{"formula": "amorphous In-Ga-Zn oxide (In:Ga:Zn = 2:2:1)", "case": "O atom (bonded to 2 In and 1 Ga at 1.86 to 2.19 Å), defect-free, quenched sample 8", "xc": "HSE06 on r2SCAN geometries", "remark": "such values missed their lab check; a learned potential made the glass; the sign means little, as η is near 1", "quadrupole coupling C_Q of ¹⁷O [MHz]": -4.30}
{"formula": "amorphous InGaZnO4", "case": "Zn atom (bonded to 4 O; 3.97 Å from the defect) at an O vacancy holding one H (charge +1; as H on metal; the missing O was bonded to 1 In, 1 Ga and 2 Zn; nearest metals Ga at 2.0 Å, Zn at 2.2 Å, Zn at 2.4 Å, In at 3.0 Å and Ga at 3.1 Å)", "xc": "r2SCAN", "remark": "such values missed their lab check; a learned potential made the glass; the sign means little, as η is near 1", "quadrupole coupling C_Q of ⁶⁷Zn [MHz]": 18.3, "field-gradient asymmetry η": 0.91}
{"formula": "Mn substituting for W in free-standing monolayer 2H-WSe2", "xc": "r2SCAN+rVV10", "remark": "such values missed their lab check", "transition level above valence band (-1/-2) [eV]": 2.17, "transition level below conduction band (-1/-2) [eV]": -0.46, "transition level relative to the vacuum level (-1/-2) [eV]": -3.18}
{"formula": "CH2NH(ads) → CH2N(ads) + H(ads) on the Ru(10-15) surface", "xc": "RPBE//rev-vdW-DF2", "activation barrier from the adsorbed reactant [eV]": 1.26, "energy of the transition state relative to the gas-phase reactant [eV]": -0.37}
{"formula": "amorphous form of In2O3", "case": "H atom (neighbours In at 1.90 Å (which has 5 O), In at 2.03 Å (6 O); nearest O at 2.45 and 2.52 Å) at interstitial H (charge -1; as H on metal; nearest metals In at 1.9 Å, In at 2.0 Å, In at 2.8 Å, In at 2.8 Å and In at 3.3 Å)", "xc": "LAK on r2SCAN geometries", "remark": "such values missed their lab check, which had only other elements; a learned potential made the glass; usually not the lowest form at this charge", "quadrupole coupling C_Q of ²H [MHz]": 0.048, "field-gradient asymmetry η": 0.28}
{"formula": "gas-phase dissociative electron attachment e⁻ + GaMeCl → GaCl⁻ + CH3", "xc": "PBE0-D3(BJ)//ωB97X-D3(BJ)", "remark": "not checked against measurements", "thermochemical threshold energy at 0 K [eV]": 0.63}
{"formula": "Mo", "sg": "Im-3m", "case": "randomly placed interstitial C atoms, 12.0 per 100 lattice sites", "xc": "PBEsol", "shortest distance from C to the nearest C [Å]": 2.76, "shortest distance from C to the nearest Mo [Å]": 1.94, "shortest distance from Mo to the nearest Mo [Å]": 2.48}
{"formula": "gas-phase reaction cyclo[C(CH(CH3)2)CH2CH2CH(CH3)CH2CH] → cyclo[C(CH(CH3)2)CHCH2CH(CH3)CHCH] + H2", "xc": "r2SCAN-D4//PBE0-D3(BJ)", "remark": "not checked against measurements", "reaction enthalpy at 298 K [kJ/mol]": 115.2}
{"formula": "gaseous Co(HCOO)(acac)", "case": "acac: acetylacetonate", "xc": "ωB97M-V//ωB97X-D3(BJ)", "ground-state spin multiplicity": 4}
{"formula": "Si2N2O", "sg": "Cmc21", "case": "Al on Si's site next to interstitial H, charge -1, spin 1/2, about C1 symmetry, nucleus: O with 2 Si at 1.61 to 1.63 Å, 2.46 Å from the atom with the most spin", "xc": "HSE06", "remark": "this charge is never the stable one", "principal ¹⁷O hyperfine value (smallest in size) [MHz]": -11.9, "principal ¹⁷O hyperfine value (middle in size) [MHz]": -11.9, "principal ¹⁷O hyperfine value (largest in size) [MHz]": -22.4, "core-polarization part of the isotropic ¹⁷O hyperfine coupling [MHz]": 2.36}
{"formula": "the gas-phase dissociative electron attachment e⁻ + LuO → Lu + O⁻", "xc": "CCSD(T)//ωB97X-D3(BJ)", "remark": "not checked against measurements; includes a large, rough spin-orbit shift; an atom's spin-orbit lowering may be too small", "thermochemical threshold energy at 0 K [eV]": 5.31}
{"formula": "La/Al co-doped SrTiO3 perovskite (1 La replacing Sr and 1 Al replacing Ti per 4 f.u.)", "case": "lowest arrangement found, (110) film clamped to the lattice of SrRuO3, space group P1, pseudocubic axes a ≤ b, single domain at 0 K and fixed strain", "xc": "r2SCAN+rVV10 with PBEsol's Born charges and ε∞", "remark": "this method missed its lab check; a very soft mode makes the permittivity uncertain normal to the film; functionals disagree on how polar it is; for one orientation of the dopants; the cell is polar, so this may be a frozen ferroelectric's response; its symmetry isn't settled; omits the quantum motion that keeps real SrTiO3 non-polar", "lowest principal static permittivity": 79.9, "middle principal static permittivity": 125, "highest principal static permittivity": 800}
{"formula": "product complex of the gas-phase oxygen transfer MoO2Br2 + CO → MoOBr2 + CO2", "case": "singlet spin state", "xc": "ωB97X-D3(BJ)", "remark": "spin-contaminated", "Mo-O distance (bond that the reaction breaks) [Å]": 2.40, "Mo-O Mayer bond order (bond that the reaction breaks)": 0.14, "C-O distance (bond that the reaction forms) [Å]": 1.18, "C-O Mayer bond order (bond that the reaction forms)": 1.78}
{"formula": "surface-fluorinated monoclinic HfO2(-111) (F coverage: 18.3 atoms/nm²)", "case": "ligand transfer F* + GaCl3 → Cl* + GaFCl2, which hands Cl to a top Hf atom (originally bonded to 5 F and 3 O), surface area of 1.31 nm² per cell", "xc": "RPBE//r2SCAN+rVV10", "remark": "not checked against measurements; other bonds change too; the starting site has a lower form; the surface is metastable, as it has a lower form", "reaction energy (from the separated reactants to the separated products) [eV]": 0.89, "reaction energy (from the separated reactants to the adsorbed products, before desorption) [eV]": 1.02, "desorption energy of the gaseous product [eV]": -0.13}
{"formula": "a 2-atom Ag cluster on bare GaAs(110)", "case": "lowest flat-lying form", "xc": "r2SCAN+rVV10", "shortest Ag-Ag distance within the cluster [Å]": 2.66, "shortest distance to a surface As atom [Å]": 2.58, "net Bader charge on the cluster [e]": 0.14, "net Hirshfeld spin moment on the cluster [μB]": 0.0, "adhesion energy against the free cluster frozen in this shape (positive if bound) [eV]": 2.95}
{"formula": "the gas-phase dissociative ionization e⁻ + ZrOI2 → ZrI2⁺ + O + 2 e⁻", "xc": "r2SCAN-D4//ωB97X-D3(BJ)", "remark": "not checked against measurements", "thermochemical threshold energy at 0 K [eV]": 14.57}
{"formula": "amorphous Si3N4 film surface with NH2 and NH site densities of 4.3 and 4.3 nm⁻², respectively", "case": "reaction N-H* + Hf(NMe2)4 → N-Hf(NMe2)3* + HNMe2 (Hf(NMe2)4 = tetrakis(dimethylamido)hafnium) at a full inhibitor layer of butyltrihydroxysilane (bound by Si(nBu)(OH)3 + NH2* → SiC4H11O3* + NH3; 3.4 per nm²), less one molecule per cell,, A = 1.16 nm² per cell", "xc": "r2SCAN+rVV10", "remark": "not checked against measurements; an unconfirmed saddle; its edge-sharing tetrahedra may be unusually reactive; one patch of a glass that a learned potential made; the reference layer relaxed to a lower form; the slab has a lower form", "transition-state energy (relative to the separated reactants) [eV]": 0.13, "activation barrier (from the adsorbed state) [eV]": 1.40, "shift of the transition-state energy by the inhibitor (inhibited less uninhibited surface, each at its best site) [eV]": 1.04}
{"formula": "aqueous conversion of [Ru(C3H3O4)(H2O)4]²⁺ (octahedral, doublet, ligand bound by 2 carboxyl O, protonated at carboxyl O) to [Ru(C3H3O4)(H2O)5]²⁺ (octahedral, doublet, ligand bound by 1 carboxyl O, protonated at carboxyl O)", "case": "balanced by liquid water; ligand, in any protonation state: malonate", "xc": "ωB97M-V/SMD//B3LYP-D4 with no outer waters", "remark": "not checked against measurements", "standard Gibbs energy change at 25 °C [kJ/mol]": 0.6}
{"formula": "the reaction SiI3N(C(CH3)(NCH3))(CH3)* → SiI2N(C(CH3)(NCH3))(CH3)* + I* on Si-terminated MnP-type RhSi(011) (axes b < a < c)", "xc": "RPBE//rev-vdW-DF2", "remark": "a lower, chelated state may have been missed; the reactant is unbound in this method, so this means little", "activation barrier from the adsorbed reactant [eV]": 0.01}
{"formula": "cubic boron arsenide", "case": "silicon replacing arsenic, defect charge -1, conc. 1E20 cm-3, temp. 300 K, relaxation-time approx., w/o free-carrier scattering", "xc": "HSE06 (partly with r2SCAN force constants) + T-matrix and Boltzmann transport", "remark": "the same calculation in r2SCAN missed its lab check on dopants that give free carriers", "phonon frequency (below which 50% of the heat is carried) [THz]": 3.9, "phonon mean free path (below which 50% of the heat is carried) [nm]": 400}
{"formula": "gas-phase dissociative electron attachment e⁻ + TaCl4(OMe) → TaCl4⁻ + OCH3", "xc": "PBE0-D3(BJ)//ωB97X-D3(BJ)", "remark": "not checked against measurements; a ground state's spin is unsure", "thermochemical threshold energy at 0 K [eV]": 2.13}
{"formula": "wurtzite beryllium oxide", "sg": "#186", "case": "interstitial hydrogen neighboring boron replacing beryllium, charge -2, C1 symmetry, local vibrational mode: the 2nd highest of 3, a bend or wag of H across its bond to B", "xc": "HSE06 at r2SCAN's lattice", "harmonic wavenumber [cm-1]": 1309}
{"formula": "a-Al2O3 slab with 7.2 surface OH per nm²", "case": "reaction Ru(tmm)(CO)3 → Ru(tmm)(CO)2* + CO (Ru(tmm)(CO)3 = tricarbonyl(trimethylenemethane)ruthenium) at a full inhibitor layer of acetylacetone (enol) (bound by Hacac + OH* → C5H7O2* + H2O; 3.6 per nm²), less one molecule per cell,, A = 1.11 nm² per cell", "xc": "r2SCAN+rVV10", "remark": "not checked against measurements; an unconfirmed saddle; one patch of a glass that a learned potential made; the slab has a lower form", "transition-state energy (relative to the separated reactants) [eV]": 1.69, "activation barrier (from the adsorbed state) [eV]": 2.15, "shift of the transition-state energy by the inhibitor (inhibited less uninhibited surface, each at its best site) [eV]": 0.90}
{"formula": "hydroxylated wurtzite ZnO(0001) with 5.6 bridging OH/nm²", "case": "reaction O-H* + SnMe4 → O-SnMe3* + CH4 (first ligand exchange), A = 1.08 nm² per surface cell", "xc": "rev-vdW-DF2//r2SCAN+rVV10", "remark": "r2SCAN+rVV10 missed its lab check on barriers; the polar slab has an unscreened field", "activation barrier (from the adsorbed state) [eV]": 0.72, "transition-state energy (relative to the separated reactants) [eV]": 0.35, "reverse barrier (from the adsorbed products) [eV]": 1.29, "overall barrier (largest rise from any state to a later one, desorption included) [eV]": 0.72}
{"formula": "(31-44)-twin boundary in A3-structured Hf", "xc": "PBEsol", "remark": "not checked against measurements; may depend on the cell's size", "work of separation [J/m²]": 3.25}
{"formula": "monoclinic ZrO2", "sg": "P21/c", "case": "Al on Zr's site, charge +1, spin 1, about C1 symmetry, nucleus: O with 1 Al at 2.00 Å and 3 Zr at 2.13 to 2.36 Å, 2.89 Å from the atom with the most spin", "xc": "r2SCAN on HSE06 geometries", "remark": "a lower, rearranged state exists", "quadrupole coupling eQVzz/h of ¹⁷O [MHz]": -1.31, "net spin on the atom (in its Voronoi cell) [electrons]": 0.054}
{"formula": "CH3CH(CH3)NC(CH3)N* → CH3CH(CH2)NC(CH3)N* + H* on Al/Co-terminated CoAl(110)", "xc": "rev-vdW-DF2", "remark": "this method missed its lab check", "activation barrier from the adsorbed reactant [eV]": 0.53}
{"formula": "free pair of neutral titanium and iridium atoms", "case": "Ti → Ir (at rest), vs. E_lab, classical scattering on the repulsive part of V(r), lowest state found", "xc": "scalar-relativistic r2SCAN", "remark": "not checked against measurements", "nuclear stopping cross section (at 125 eV) [eV Å²]": 158, "nuclear stopping cross section (at 375 eV) [eV Å²]": 315, "nuclear stopping cross section (at 1249 eV) [eV Å²]": 609, "nuclear stopping cross section (at 3747 eV) [eV Å²]": 986}
{"formula": "interstitial Fe in amorphous SiO2", "case": "q = -1, ensemble mean over amorphous models, lowest-energy site in each", "xc": "r2SCAN", "remark": "this method missed its lab check; a learned potential made the glass", "distance from Fe to its nearest atom [Å]": 1.87}
{"formula": "a 5-atom Sb cluster on a free monolayer of MoS2, with one top S in 16 missing", "case": "lowest form found, unreacted with the surface", "xc": "rev-vdW-DF2", "remark": "the same calculation in r2SCAN+rVV10 missed its lab check", "binding energy per atom against free atoms (positive if bound) [eV]": 2.77}
{"formula": "MoBr2", "sg": "Cmce", "xc": "r2SCAN+rVV10//rev-vdW-DF2", "remark": "not checked against measurements", "energy of formation (from solid Mo and Br₂ gas) [eV per atom]": -0.99}
{"formula": "electron-impact ion-pair formation from gas-phase CBr3I giving CBr3⁺ and I⁻", "xc": "B2GP-PLYP-D3(BJ)//ωB97X-D3(BJ)", "remark": "not checked against measurements", "thermochemical threshold energy at 0 K [eV]": 6.51}